Computed values

Within r2SCAN+D4, Cd2ZnSSe2 in Cmc21 is found to have an energy of formation of -0.82 eV per atom. Within SevenNet-l3i5 (machine-learned potential), Hf1 La1 O6 Sb1 in P312, trigonal is found to have an energy of formation of -2.76 eV per atom. MnFe6Al5 in Cmmm was studied in SCAN+rVV10 (remark: doubtful: it includes the strain energy of another functional's geometry), where its energy of formation equals -0.24 eV per atom. Within r2SCAN meta-GGA, Pt5 Ti1 V4 in P4/mmm, tetragonal is found to have an energy of formation of -0.68 eV per atom. Within r2SCAN+D3(BJ), Pt1 S12 Sn1 Ta4 in P$\bar{1}$, triclinic is found to have an energy of formation of -0.98 eV per atom. Within rev-vdW-DF2, Al1 Mg2 Pd1 in P6$_{3}$/mmc, hexagonal (remark: doubtful: it includes the strain energy of another functional's geometry) is found to have an energy of formation of -0.49 eV per atom. Within MS2, Sr4PbO6 in R-3c is found to have an energy of formation of -2.45 eV per atom. Within PET-OMat-S (machine-learned potential), Zn2SnSiAs4 in I-42m is found to have an energy of formation of -0.18 eV per atom. TiTaGe in I4/mmm was studied in r2SCAN meta-GGA, where its energy of formation equals -0.52 eV per atom. Al1 Ni2 Si3 Ta1 Ti1 in Pmm2, orthorhombic was studied in r2SCAN meta-GGA, where its energy of formation equals -0.37 eV per atom. Within MACE-MPA-0 (machine-learned potential), Al1 Ga2 In1 N2 P2 in P1, triclinic is found to have an energy of formation of -0.29 eV per atom. Ba1 F8 Mo2 in Immm, orthorhombic was studied in r2SCAN+D3(BJ) (remark: not the ground state), where its energy of formation equals -2.99 eV per atom. Nb1 S1 Se5 Sn2 in Cm, monoclinic was studied in rVV10, where its energy of formation equals -0.48 eV per atom. As2 Se1 Si1 Y4 in I$\bar{4}$m2, tetragonal was studied in MACE-MPA-0 (machine-learned potential), where its energy of formation equals -1.44 eV per atom. Sc2AsPO8 in Amm2 was studied in DFT-LDA (remark: doubtful: it includes the strain energy of another functional's geometry), where its energy of formation equals -2.87 eV per atom. Within DFT (PBEsol), Hg4 O2 Se1 Te1 Tl8 in C2/m, monoclinic is found to have an energy of formation of -0.23 eV per atom. S3 Sn1 Sr1 in R$\bar{3}$, rhombohedral was studied in MS0 (remark: doubtful: it includes the strain energy of another functional's geometry), where its energy of formation equals -1.15 eV per atom. Bi3 In1 Se6 in Cmc2$_{1}$, orthorhombic was studied in HSE06 hybrid DFT, where its energy of formation equals -0.38 eV per atom. Au5 Cu3 In1 in Imm2, orthorhombic was studied in HSE06 hybrid DFT, where its energy of formation equals -0.09 eV per atom. Cl1 I1 Zr1 in C2/m, monoclinic was studied in PET-OMAD-S+D3(BJ) (machine-learned potential), where its energy of formation equals -1.56 eV per atom. Al2 Ru3 Ta1 in P4/mmm, tetragonal was studied in rVV10 (remark: doubtful: it includes the strain energy of another functional's geometry), where its energy of formation equals -0.63 eV per atom. In2 N4 Sc1 Y1 in I$\bar{4}$m2, tetragonal was studied in PET-OMAD-S (machine-learned potential), where its energy of formation equals -0.86 eV per atom. Within DFT (PBEsol), Mo1 O5 Rh1 in Pmma, orthorhombic is found to have an energy of formation of -1.34 eV per atom. Within DFT (PBEsol), As1 O8 Sc2 V1 in I$\bar{4}$m2, tetragonal is found to have an energy of formation of -2.62 eV per atom. Al1 Se2 Y3 in Immm, orthorhombic was studied in DFT-LDA, where its energy of formation equals -1.42 eV per atom. B3 N1 Ti3 in Cmcm, orthorhombic was studied in DFT-LDA (remark: doubtful: it includes the strain energy of another functional's geometry), where its energy of formation equals -1.41 eV per atom. Ru6 Ta1 Ti4 W1 in Imm2, orthorhombic was studied in PET-OMat-S (machine-learned potential), where its energy of formation equals -0.50 eV per atom. Cs1 In1 P2 Zn1 in C2/m, monoclinic was studied in r2SCAN meta-GGA, where its energy of formation equals -0.46 eV per atom. Within DFT (PBEsol), cobalt pyrovanadate (Co$_{2}$V$_{2}$O$_{7}$) in C2/m, monoclinic is found to have an energy of formation of -1.74 eV per atom. Within HSE06 hybrid DFT, Ir2 Mg1 Zn6 in R$\bar{3}$m, rhombohedral (remark: doubtful: it includes the strain energy of another functional's geometry) is found to have an energy of formation of -0.23 eV per atom. Within rMS-RPBEl, Ca2 Mn1 O8 V2 in C2/m, monoclinic (remark: doubtful: it includes the strain energy of another functional's geometry) is found to have an energy of formation of -2.42 eV per atom. Within r2SCAN meta-GGA, Bi3 P1 Rh4 S4 in R3, rhombohedral is found to have an energy of formation of -0.51 eV per atom.